Calculated properties

Crystal	Space group	System	Theory	Remark	Result
Li4AuI2Cl	No. 10	-	PBEsol	doubtful	reciprocal of the direction-averaged inverse hole effective mass 0.358 m_0
PdSbAs	No. 31	+1.6% (001) biaxial strain	SevenNet-0 (machine-learned potential)	doubtful: it relaxed to a cell whose proportions differ from the given one's by over 8%	strain-induced change in total energy 2.666 meV atom⁻¹; mean in-plane stress σ∥ (positive = tensile) 1.249 GPa
Mg2GeO4	Fd-3m	-	PBEsol	-	lowest Γ-point phonon frequency excluding acoustic modes (imaginary reported as negative) 204.2 cm^-1; isotropic average of the lattice thermal conductivity tensor at 300 K 32.35 W/m·K; mean κ_lat of the monoisotopic crystal at T = 300 K 33.72 W/m·K
LaCN2F	No. 63	-	PBEsol	-	εs 15.3
Ca2LaY	No. 99	-	HSE06	-	bulk modulus B 22 GPa
GaAlBN3	No. 44	-	PBEsol	without LO-TO splitting	highest-frequency Γ mode without LO–TO splitting 956 cm^-1
rocksalt cadmium oxide	-	uniaxial strain ∥ [001]: -2.4%	AM05	-	lowest Γ-point phonon frequency excluding acoustic modes (imaginary reported as negative) 224.2 cm^-1
Ag2AlBO4	No. 82	-	SevenNet-0 (machine-learned potential)	-	arithmetic mean of the Voigt and Reuss shear moduli 37.04 GPa; VRH-averaged elastic modulus E 102.1 GPa; elastic stiffness coefficient c11 208.8 GPa; elastic stiffness coefficient c12 104.4 GPa; elastic stiffness coefficient c13 121.5 GPa; elastic stiffness coefficient c33 158.9 GPa
SrCuPtSn2	No. 119	-	r2SCAN+SOC	-	formation energy per atom -0.53 eV per atom
CaMgLuWO6	No. 8	-	r2SCAN	-	N(E) within ~0.2 eV of EF 0.445 states/eV per atom
CsNaMg2P2	P4mm	-	LDA+SOC	-	reciprocal of the direction-averaged inverse hole effective mass 0.675 m_0
TiZrSe4	No. 164	-	rVV10	-	N(E) within ~0.2 eV of EF 0.233 states/eV per atom
SrGeP2	I-42d	-	PBEsol	-	elastic stiffness coefficient c13 32.39 GPa; elastic stiffness coefficient c33 48.51 GPa; elastic stiffness coefficient c44 15.85 GPa; Poisson's ratio from the Hill-averaged bulk and shear moduli 0.360; longitudinal acoustic velocity (polycrystalline average) 4.330 km s⁻¹; vt (polycrystal) 2.023 km s⁻¹
TiIrPtNi	Pmmm	-	LDA	-	formation energy per atom -0.74 eV per atom
Ta2W3N5	P-6m2	-	AM05	-	N(E) within ~0.2 eV of EF 0.376 states/eV per atom
AgHg2InSe2S2	No. 42	-	r2SCAN	-	largest normal-mode wavenumber at the simulation cell's Brillouin-zone center 290.0 cm^-1; enthalpy of mixing ΔH_mix from the I-42m end members AgHg2InS4 and AgHg2InSe4 3.838 meV atom⁻¹
ZrIr2	No. 65	fixed TiIr2 cell	r2SCAN	-	lowest Γ-point phonon frequency excluding acoustic modes (imaginary reported as negative) 113.4 cm^-1
Ba2ZnO2Cl2	No. 12	-	HSE06	-	a 11.66 Å; b-axis length 4.170 Å; c 7.894 Å; calculated density 4.461 g/cm3; avg. NN distance rNN 2.420 Å; lattice parameter β (conventional cell) 120.8 degrees
TaZr2C3	P4/nmm	-	LDA	-	N(E) within ~0.4 eV of EF 0.242 states/eV per atom
CaZnSi2	R-3m	-	HSE06	-	mean atomic volume 20.2 Å³/atom
LaPbSbO6	No. 149	at 5 gigapascals	r2SCAN	-	lowest Γ-point phonon frequency excluding acoustic modes (imaginary reported as negative) 79.45 cm^-1; mean clamped-ion dielectric constant 4.077; static refractive index n(0) averaged over directions 2.019; birefringence (ne − no) -0.143
Pb2Sn2Te3Se	Cm	-	HSE06	doubtful	reciprocal of the direction-averaged inverse hole effective mass 0.101 m_0
KTlO	No. 166	-	rev-vdW-DF2	-	reciprocal of the direction-averaged inverse hole effective mass 2.741 m_0; elastic stiffness coefficient c11 30.59 GPa; elastic stiffness coefficient c12 31.65 GPa; elastic stiffness coefficient c13 13.59 GPa; elastic stiffness coefficient c33 13.28 GPa
Ba2Au	P-3m1	-	SOGGA	-	N(E) within ~0.2 eV of EF 0.779 states/eV per atom; mean carrier speed at the Fermi energy 4.419 10⁵ m/s